Calculated properties

When a single V adatom on Ru(0001), with a full layer of H in fcc hollows is calculated with r2SCAN+rVV10, the distance to the nearest H atom (at its lowest site) is 1.94 Å, the height above the clean surface's outermost atom (at its lowest site) is 0.57 Å, the Bader charge (at its lowest site) is 1.09 e and the magnitude of its Hirshfeld spin moment (at its lowest site) is 0.00 μB.